CuGaSn (space group #216) was studied in DFT-LDA, where its mean density of states in a window of roughly ±0.2 eV centred on EF equals 0.344 states/eV per atom, its avg. Fermi velocity vF equals 11.70 10⁵ m/s, its Hill shear modulus equals 24.46 GPa, its E_VRH equals 67.25 GPa, its elastic stiffness constant C11 equals 123.7 GPa and its elastic stiffness constant C12 equals 72.04 GPa.